[HSE06] AuCrSe₄ (space group P2/m): calculated band gap = 0.6 eV